Computed values

At the PBEsol on r2SCAN geometries level, the model's 13 Hf atoms bonded to six O in the amorphous HfO2 in a stack of Ti3AlC(001)/a-HfO2/Ti3AlC(001) stack (remark: atoms' shifts narrowly missed their lab check; one small model of the interface; the stack's own moments are left out; the shift's zero is unsure by a few tenths of an eV; the frozen core made Hf's shifts 21% too large in test molecules) shows an average initial-state Hf 4f core-level shift relative to the mean line in amorphous HfO2 3 to 5.5 Å from the metal of -0.12 eV, a minimum initial-state ΔEB(Hf 4f) relative to the mean EB at 3–5.5 Å from the metal in amorphous HfO2 of -0.54 eV and a maximum Hf 4f initial-state CLS with respect to the average line position 3–5.5 Å from the metal in a-HfO2 of 0.14 eV.

According to transition-state theory on optB88-vdW//r2SCAN+rVV10 (no better than guessing on published processes), the initial uptake of tricarbonyl(trimethylenemethane)ruthenium after the inhibitor acetylacetone (enol) (100 Pa; a full layer wherever it stays) on bare TiN(100) substrate compared with an amorphous Si3N4 substrate exposing 4.3 NH2 and 4.3 NH sites per nm² (precursor at 10 Pa) (remark: r2SCAN+rVV10 missed its lab check on sticking probabilities; first steps on ideal surfaces, not a film's selectivity; one patch of a glass that a learned potential made; the slab has a lower form; this approach missed its lab check on selectivity; uptake on TiN(100) may be too low) has a log10 of the uptake rate on TiN(100) over that on Si3N4 at 150 °C of -20.4, a log10 of the uptake rate on TiN(100) over that on Si3N4 at 250 °C of -16.9 and a log10 of the uptake rate on TiN(100) over that on Si3N4 at 350 °C of -14.6.

At the ωB97X-D3(BJ) level, gaseous GaH2Br⁺ (doublet, cation of: bromodihydridogallium) shows a zero-point vibrational energy (ZPVE) of 0.377 eV.

According to r2SCAN with HSE06 band edges, N-site As in GaAl7N8 in Cm, #8 (an ordered alloy, on the 2a site with 3 Al + 1 Ga neighbours at a mean 1.91 Å) (remark: a further charge may be stable; a charge may not be stable) has a maximum stable charge state, q_max of 6 e.

At the RPBE level, H2O adsorbed on bare RuAl(110) (coverage 1.00 per nm², intact) (remark: the same calculation in r2SCAN+rVV10 missed its lab check) shows an Ead (negative values indicate attraction to the surface) of -0.20 eV.

According to RPBE ΔSCF on r2SCAN+rVV10 geometries, a C atom (in C2H5; bonded to 2 H and C, and to 3 W of the surface; one of 2 alike) of reacted AlEt3 (split into C2H5Al (on W) and 2 × C2H5 (on W)) on pristine tungsten (110) substrate (coverage 0.88 per nm²) (remark: its lab check passed, but had no case like this; other products may be lower) has a C 1s core-electron binding energy (CEBE) from EF on a scale anchored to one measured line of 285.00 eV.

According to RPBE + transition-state theory with a kT/h prefactor, an O vacancy near the interface of SiO2 on relaxed Si0.25Ge0.75(001) (0.1 Å into the Si0.25Ge0.75 from interface 1, total charge 0, reaction: Si-Si + H2O → Si-OH + H-Si) (remark: one path at one site in one model; not checked against measurements) has a decadic logarithm of the forward rate constant in 1/s, corrected for zero-point energy, at 125 °C of -9.8, a decadic logarithm of the forward rate constant in 1/s, corrected for zero-point energy, at 400 °C of -0.3, a log10 k_−1 (k_−1 in s⁻¹, reverse step, ZPE-corrected) at 125 °C of -5.5 and a log10 k_−1 (k_−1 in s⁻¹, reverse step, ZPE-corrected) at 400 °C of 2.2.

According to r2SCAN + Landauer transport, interstitial O at the asymmetric 70° grain boundary (10 -6 -4 1)/(8 -6 -2 -9) in hcp Ru (site ranked 26 of 137 from the most stable by a learned potential, 0.99 solute atoms per nm²) (remark: this method missed its lab check on pure metals' clean boundaries) has an added area-specific resistance vs. the undoped boundary of 0.108 fΩ m², a RA of 0.868 fΩ m², a mean electron reflection probability for incidence from the (10 -6 -4 1) grain of 55.1 %, a mean electron reflection probability for incidence from the (8 -6 -2 -9) grain of 60.5 % and an area-normalized Landauer conductance of 0.6659 ×10¹⁵ S/m².

At the HSE06-D3(BJ)//r2SCAN+rVV10 level, the etch step CF3I(g) → CF3 (on 1 O) + I (on 2 Zn) (CF3I breaking its C-I bond) on bare amorphous InGaZnO4 (1.16 nm² cell) (remark: one patch of a glass that a learned potential made) shows a calculated band gap of the thin slab before the reaction step, including surface states of 2.99 eV, a vacuum-aligned HOMO level of the starting slab of -8.03 eV, a LUMO level of the slab before the etch step (E_vac = 0) of -5.04 eV, a calculated electronic band gap of the thin slab in the transition structure, with surface states included of 2.23 eV and a calculated gap between the highest occupied and lowest unoccupied levels of the thin slab with adsorbed products, including surface states of 2.82 eV.

At the rev-vdW-DF2//r2SCAN+rVV10 level, the reaction O-[C4H12NSi]* + MoCp2H2 → O-MoH(C5H5)2* + [C4H12NSi]H (MoCp2H2 = bis(cyclopentadienyl)dihydridomolybdenum) at a full inhibitor layer of bis(dimethylamino)dimethylsilane (bound by SiMe2(NMe2)2 + H* → SiC4H12N* + C2H7N; 2.1 per nm²) on amorphous SiO2 with 4.1×10¹⁴ OH/cm² (1.45 nm² cell) (remark: not checked against measurements; one patch of a glass that a learned potential made; the slab has a lower form) shows a ΔE, separated reactants → adsorbed products of 0.89 eV and an energy of the separated products relative to the separated reactants of 1.31 eV.

At the r2SCAN ΔSCF on r2SCAN+rVV10 geometries level, an N atom (in C6H16HfN2; bonded to 2 C and Hf; one of 2 alike) of the adsorbed product of the step N-H* + N-Hf(NEtMe)3* → (N)2Hf(NEtMe)2* + HNEtMe (earlier: Hf(NEtMe)4 binds at N-H and loses NEtMe as HNEtMe) on NH2- and NH-covered beta-phase Si3N4(0001) (6.0 and 6.0 per nm², respectively) (coverage 0.67 per nm²) (remark: not checked against measurements; the product may have lower forms) shows a N 1s BE shift with respect to N attached to 2 C and one Hf in gas-phase tetrakis(ethylmethylamino)hafnium of -1.29 eV, a N 1s core-level shift in the initial-state approximation, referenced to N bonded to 2 C and one Hf in the free Hf(NEtMe)4 molecule of -0.51 eV and a N 1s final-state shift vs. N bonded to 2 C and Hf in TEMAHf vapor of -0.78 eV.

According to HSE06+D3(BJ), an S vacancy near the interface of amorphous SiO2 on monolayer MoS2 (1.5 Å into the monolayer MoS2 from interface 2, at a site bonded to 3 Mo, Fermi level at the VBM of monolayer MoS2, against orthorhombic S8) (remark: one site in one model; a nearby site is lower; the defect moves or rebonds away from this site; not converged with the cell's size; a broken-symmetry spin state; not checked against measurements) has a ΔEf, charge state -1 of 4.67 eV.

According to ωB97X-D3(BJ), gaseous Hf(NEt2)2 (name: bis(diethylamido)hafnium) has a zero-point vibrational energy (ZPVE) of 7.595 eV.

At the PBEsol ΔSCF on r2SCAN+rVV10 geometries level, an I atom (bonded to Si) of intact adsorbed SiI4 on a-Al2O3 with OH coverage of 7.2 nm⁻² (coverage 0.90 per nm²) (remark: its lab check passed, but had no case like this; one small patch, and a learned potential made the glass; the surface is metastable, as it has a lower form; at best metastable, as a reacted form is lower) shows an I 3d5/2 binding energy (referenced to the vacuum level of the adsorbate-free surface, calibrated to one measured line) of 623.52 eV.

According to HSE06, the N-for-O substitution in amorphous In-Zn oxide with 1 In to every 2 Zn (at an O site originally bonded to Zn at 1.96 Å, Zn at 2.03 Å, In at 2.06 Å, In at 2.46 Å) (remark: a learned potential made the glass; not checked against measurements, and a related check on crystals missed; a single hole may be bound too weakly; one site in one model) has a transition level ε(+/0) measured down from the CBM of 0.45 eV, a transition level ε(0/-) measured down from the CBM of 0.66 eV, a transition level ε(+/0) measured from the VBM of 1.49 eV and a transition level ε(0/-) measured from the VBM of 1.27 eV.

According to LC-ωPBE-D3(BJ)/SMD//B3LYP-D4, the hydrolysis of the Si-Si bond in Si(OH)3-SiH3 (a cluster model of silicon) in aqueous solution (2 further explicit waters, in pure water, associative path) (remark: this method missed its lab check) has a Gibbs free energy of the reactant complex relative to the separated reactants at 25 °C of 18.1 kJ mol⁻¹, a ΔG of the first intermediate (adduct) vs. separated reactants at 25 °C of 96.7 kJ mol⁻¹, a ΔG(IM2) relative to isolated reactants (adduct, T = 25 °C) of 73.1 kJ mol⁻¹, a Gibbs energy of the third transition state relative to the separated reactants (Si-Si breaks, 25 °C) of 111.1 kJ/mol and a relative Gibbs energy of the post-reaction complex (25 °C, separated reactants as zero) of -89.0 kJ mol⁻¹.

At the LDA level, Hf0.5Zr0.5O2:Zn (3.12 cat%) in the monoclinic P21/c phase with compensating V_O on 1.56% of sites (clamped to the polar phase's (001) plane at -2% biaxial strain, in its own lowest orientation, one quasi-random Zr16Hf15ZnO63 cell) (remark: not checked against measurements) shows a one third of the trace of the static dielectric tensor at fixed strain of 17.5, a static ε^S33 in the film frame, long axis along the normal and twofold axis in the plane of 15.1, a mean electronic dielectric constant of 5.14, an ε_min^S (static, smallest principal value) of 14.8, an intermediate principal low-frequency dielectric constant at constant strain, ionic plus electronic of 18.4 and a largest eigenvalue of the static dielectric tensor at fixed strain of 19.4.

At the r2SCAN+rVV10 level, an inhibitor layer of butylphosphonic acid (bound by BuPO3H2 → PC4H10O3* + ½ H2) on bare TiN(100) slab (1.78 nm² cell) (remark: this method missed its lab check on layers' densities and losses; its electronic state is in doubt) shows a reaction energy per added molecule from 3.9 to 4.5 per nm² of -3.71 eV, a reaction energy per added molecule from 4.5 to 5 per nm² of -3.52 eV, a reaction energy per added molecule from 5 to 5.6 per nm² of -3.58 eV and a reaction energy per added molecule from 5.6 to 6.2 per nm² of 6.94 eV.

According to LAK on r2SCAN geometries, an In atom (neighbours O at 2.03, 2.16, 2.28 and 2.40 Å; nearest metal Ga at 3.04 Å; 1.73 Å from the defect) with the most spin in its sphere at an O vacancy holding one H (charge 0; as H on metal; the missing O was bonded to 2 In and 1 Ga; nearest metals In at 1.7 Å, In at 2.0 Å, Ga at 2.2 Å, Zn at 3.4 Å and Zn at 3.5 Å) in amorphous 1:3:2 indium-gallium-zinc oxide (remark: not checked against measurements; a learned potential made the glass; the isotropic part lacks core polarization; this form is never the stable one in HSE06) has an isotropic hyperfine constant A_iso of ¹¹⁵In of 4722 MHz, a smallest-magnitude eigenvalue of the In-115 hyperfine matrix of 4624 MHz, an intermediate-magnitude principal value of the ¹¹⁵In hyperfine tensor of 4627 MHz and a principal ¹¹⁵In hyperfine coupling constant of greatest magnitude of 4915 MHz.

According to r2SCAN+rVV10, an Al atom (bonded to 3 Cl, and to 2 O of the surface) of intact adsorbed AlCl3 on hydroxyl-covered monoclinic HfO2(-111) with OH densities of 2.3 nm⁻² (terminal) and 2.3 nm⁻² (bridging) (coverage 0.76 per nm²) has a smallest bonded Al–Cl distance of 2.18 Å, a length of the longest aluminum–chlorine bond of 2.25 Å, a shortest Al–O_surf bond distance of 1.81 Å, a d_max(Al–O_surf) of 1.94 Å and a height above the topmost non-hydrogen atom of the adsorbate-free surface of 0.8 Å.

According to rev-vdW-DF2, Al(C2H5)2F adsorbed on Al/Rh-terminated RhAl(110) (remark: this method missed its lab check) has an adsorption energy, with more negative values meaning stronger binding of -1.90 eV and an E_f (vs. Al(s), CH4(g), HF(g), H2(g)) of -0.39 eV.

According to ωB97M(2)//PBE0-D3(BJ), the gas-phase reaction BiH2(NH2) → BiH + NH3 (remark: not checked against measurements; the products need a change of spin) has an enthalpy of activation at 298 K (one step) of 155.2 kJ mol⁻¹.

At the harmonic transition-state theory on optB88-vdW//rev-vdW-DF2 level, dissociation of adsorbed CH3OH into adsorbed CH3O and an adsorbed H atom on Si-terminated PtSi(011) (axes b < a < c) (remark: the same calculation in rev-vdW-DF2 missed its lab check on barriers) shows a log10 kf(200 °C) in s⁻¹ of 10.9, a log10 kf(300 °C) in s⁻¹ of 11.2, a log10 kf(400 °C) in s⁻¹ of 11.4, a log₁₀(k_−1/s⁻¹), reverse step, per site with θ = 1 for each reacting adsorbate, T = 300 °C of -3.1 and a log10 of the reactive uptake coefficient per gas-surface collision at T = 300 °C of 0.0.

At the ωB97M-V//ωB97X-D3(BJ) level, the exchange reaction TaI5(g) + AlH3(g) → TaHI4(g) + AlH2I(g) shows an Eckart tunnelling correction κ for the highest-energy TS at 100 °C of 1, an Eckart tunnelling correction κ for the highest-energy TS at 200 °C of 1, an Eckart tunnelling correction κ for the highest-energy TS at 300 °C of 1 and an Eckart tunnelling correction κ for the highest-energy TS at 400 °C of 1.